Simulation summary

At the DFT-r2SCAN level, the Al vacancy on Al-terminated θ-CuAl2(001) (lowest-energy termination, no surface reconstruction) (remark: this method missed its lab check on pure metals' adatoms) shows a diffusion barrier Em of 0.62 eV and an activation energy for diffusion (formation + migration), stoichiometric crystal at 300 °C of 1.34 eV.

According to DFT-r2SCAN, migration of the Hf interstitial in zinc-blende SiGe (an ordered alloy, path: the lowest for long-range travel, charge 0) (remark: a change of spin could lower the barrier; not checked against measurements) has a migration barrier Em of 1.88 eV, a migration volume (positive if pressure raises the barrier) of 12.9 Å^3, a minimum ∂Em/∂ε_biax over orientations, (001) plane, tensile strain positive of -103 meV/%, a rate of change of the diffusion barrier with equibiaxial tensile strain in the (001) plane, highest value over orientations of -61 meV/%, a minimum strain derivative of the migration barrier over orientations, uniaxial stress along [110] (tensile strain positive) of -110 meV/% and a highest change in migration barrier per unit tensile strain over all orientations, uniaxial stress along [110] of 11 meV/%.

At the DFT-PBEsol level, migration of the N interstitial in rhombohedral perovskite LaAlO₃ (path: the lowest for long-range travel, charge -1) (remark: not checked against measurements) shows a migration barrier Em of 1.21 eV.

At the RPBE level, diffusion of the Al vacancy along the coincidence interface of NiAl(110) with Si-terminated 3C-SiC(111) (near-coincidence 10:14 cell, rotated through 10.9°, SiC layer under 1.4% and -0.6% in-plane strain) (remark: the same calculation in r2SCAN missed its lab check; an idealized interface) shows a diffusion barrier along [001] of 1.69 eV, a diffusion barrier along [11̄0] of 1.50 eV, a migration barrier along the easiest direction, referenced to bulk of -0.14 eV and a migration barrier in the easiest direction minus the bulk's, plus the segregation energy of -0.58 eV.

According to DFT-PBEsol, Ti migration by the interstitial mechanism in CuAu-I ordered InGaAs2 (space group P-4m2) (an ordered alloy, path: the lowest for long-range travel within one plane, charge +2) (remark: not checked against measurements) has a migration barrier Em of 0.84 eV.

According to DFT-PBEsol, the aluminum adatom on a (001)-oriented, Al-terminated surface of Os₂Al₃-structure Ru₂Al₃ (lowest-energy termination, no surface reconstruction) (remark: the same calculation in r2SCAN missed its lab check on pure metals' adatoms; uses lower magnetic states in which it wasn't relaxed) has a diffusion barrier Em of 0.25 eV and an activation energy for diffusion (formation + migration), stoichiometric crystal at 300 °C of 2.22 eV.

At the DFT-r2SCAN level, Zr_Si–V_Si defect complex in ZrSi (space group Cmcm) (remark: this method missed its lab check on diffusion in compounds) shows an energy barrier for migration in the a direction, Em of 4.03 eV, a sum of defect formation energy and migration barrier along a, stoichiometric crystal at 300 °C of 9.79 eV, an activation energy for migration along [001] of 2.60 eV, an activation energy for diffusion along c (formation + migration), stoichiometric crystal at 300 °C of 8.36 eV and a migration barrier along the c axis relative to the lowest metastable state on the path of 1.05 eV.

According to optB86b-vdW on r2SCAN geometries, migration of the Ru interstitial in VN (space group P6̄m2) (remark: not checked against measurements; a lower path may be missing) has a diffusion barrier along [001] of 1.11 eV, an Em (3D), upper bound of 1.26 eV, a transition-state solution energy of Ru, highest saddle, vs. elemental bulk Ru of 13.02 eV and an interstitial migration energy Em along a path that never takes a substitutional site of 0.57 eV.

At the PBEsol on r2SCAN geometries level, Ta vacancy migration in TaSi₂ (space group P6₂22) (self-diffusion) (remark: not checked against measurements; activation energies built on it missed their lab check) shows a migration energy for three-dimensional diffusion of 5.56 eV.

At the HSE06 on r2SCAN geometries level, migration of the Ni interstitial in Ta₂N (space group P3̄1m) (remark: not checked against measurements; a hybrid on so coarse a k-mesh is unreliable in a metal) shows a migration barrier within the (001) plane of 2.10 eV.

At the optB86b-vdW on r2SCAN geometries level, migration of the Co interstitial in NbC (space group Fm3̄m) (remark: not checked against measurements; sensitive to the numerical settings) shows a migration energy for three-dimensional diffusion of 2.41 eV and a transition-state solution energy of Co, highest saddle, vs. elemental bulk Co of 6.13 eV.

At the RPBE level, the aluminum vacancy at the aluminum-terminated (101) face of Al₃Hf in the D022 structure (lowest-energy termination, no surface reconstruction) (remark: the same calculation in r2SCAN missed its lab check on pure metals' adatoms) shows a diffusion barrier Em along [010] of 0.47 eV, a Q∥ (E_f + Em) for diffusion parallel to [010], stoichiometric crystal at 300 °C of 0.62 eV, a migration energy barrier transverse to [010] of 0.69 eV and a total activation energy of diffusion (E_form + E_mig), direction perpendicular to [010], stoichiometric crystal at 300 °C of 0.84 eV.

At the DFT-r2SCAN level, the Sc adatom on the Sc/Si-terminated (001) surface of CrB-type ScSi (ideal, unreconstructed surface) (remark: this method missed its lab check on pure metals' adatoms; may include the magnetism of the slab's underside; uses lower magnetic states in which it wasn't relaxed) shows a diffusion barrier Em along [100] of 1.32 eV, a Q∥ (E_f + Em) for diffusion parallel to [100], stoichiometric crystal at 300 °C of 2.83 eV, a migration energy barrier transverse to [100] of 1.71 eV and a total activation energy of diffusion (E_form + E_mig), direction perpendicular to [100], stoichiometric crystal at 300 °C of 3.22 eV.

According to DFT-PBEsol, an adatom of silicon on the Si-terminated (021) facet of ZrSi₂ (C49) (lowest-energy surface reconstruction found within the (1×1) cell) (remark: the same calculation in r2SCAN missed its lab check on pure metals' adatoms; a lower path may exist; uses lower magnetic states in which it wasn't relaxed) has a migration energy barrier transverse to [100] of 0.95 eV and a total activation energy of diffusion (E_form + E_mig), direction perpendicular to [100], stoichiometric crystal at 300 °C of 1.16 eV.

At the DFT-HSE06 level, Ge migration by the interstitial mechanism in cubic Y2O3 (space group Ia-3) (path: the lowest for long-range travel, charge 0) (remark: not checked against measurements) shows a migration barrier Em of 0.85 eV.

At the DFT-PBEsol level, migration of the Pd interstitial in beta-Ga₂O₃ (space group C2/m) (path: the lowest for long-range travel along one line, charge +2) (remark: not checked against measurements) shows a migration barrier Em of 1.13 eV.

At the PBEsol on r2SCAN geometries level, Co migration by the vacancy mechanism in WSi2 (space group I4/mmm) (on Si's site, paired with a vacancy of Si) (remark: not checked against measurements; activation energies built on it missed their lab check) shows a migration barrier within the (001) plane of 0.31 eV, an Em (3D), upper bound of 2.00 eV and a highest saddle-point energy for solute jumps, relative to the most stable solute–vacancy pair of 0.13 eV.

At the DFT-PBEsol level, a single Si adatom on the Pd-terminated surface of the Fe₂P-type Pd₂Si(101̄1) slab (lowest-energy termination, no surface reconstruction) (remark: the same calculation in r2SCAN missed its lab check on pure metals' adatoms; the crystal distorts easily, so it may depend on the cell; the path runs obliquely to this direction) shows a diffusion barrier Em along [010] of 0.72 eV, a Q∥ (E_f + Em) for diffusion parallel to [010], stoichiometric crystal at 300 °C of 1.62 eV, a migration energy barrier transverse to [010] of 0.72 eV and a total activation energy of diffusion (E_form + E_mig), direction perpendicular to [010], stoichiometric crystal at 300 °C of 1.62 eV.

At the DFT-PBEsol level, vacancy-assisted diffusion of substitutional In on Cu sites in fcc Cu (path: the lowest for long-range travel) shows a migration barrier Em of 0.87 eV.

At the DFT-r2SCAN level, diffusion of the Ni self-interstitial along the coincidence interface of NiAl(110) with bcc Ta(110) (commensurate 2:3 supercell, rotated 0°, with Ta strained 0.1%/0.1%) (remark: this method missed its lab check; an idealized interface) shows a diffusion barrier along [001] of 0.48 eV.

At the DFT-HSE06 level, vacancy-assisted diffusion of substitutional S on O sites in monoclinic ZrO₂ (path: the lowest for long-range travel within one plane, charge +2) (remark: not checked against measurements) shows a migration barrier Em of 2.39 eV.

At the DFT-PBEsol level, an adatom of silicon on the Si-terminated (010) facet of TiSi₂ (C49) (lowest-energy termination, no surface reconstruction) (remark: the same calculation in r2SCAN missed its lab check on pure metals' adatoms; this ideal face wouldn't be stable in equilibrium) shows a diffusion barrier Em along [100] of 0.81 eV, a saddle-point energy for migration along [100] relative to the path's lowest metastable state of 0.22 eV, a migration energy barrier transverse to [100] of 0.93 eV and an ETS − E(lowest metastable state) on the migration path across [100] of 0.34 eV.

At the DFT-PBEsol level, Ta_Si–V_Si defect complex in Ta₂Si (space group I4/mcm) (remark: the same calculation in r2SCAN missed its lab check on diffusion in compounds) shows an activation energy for migration along [001] of 2.33 eV, an activation energy for diffusion along c (formation + migration), stoichiometric crystal at 300 °C of 7.24 eV and a migration barrier along the c axis relative to the lowest metastable state on the path of 1.58 eV.

According to DFT-r2SCAN, migration of the Li interstitial in 3C-SiC (space group F4̄3m) (path: the lowest for long-range travel, charge +1) (remark: not checked against measurements) has a migration barrier Em of 2.02 eV, a migration volume (positive if pressure raises the barrier) of 1.6 Å^3, a strain derivative of the migration barrier for biaxial strain in the (001) plane (tensile positive) of -31 meV/%, a minimum strain derivative of the migration barrier over orientations, uniaxial stress along [110] (tensile strain positive) of -46 meV/% and a highest change in migration barrier per unit tensile strain over all orientations, uniaxial stress along [110] of 14 meV/%.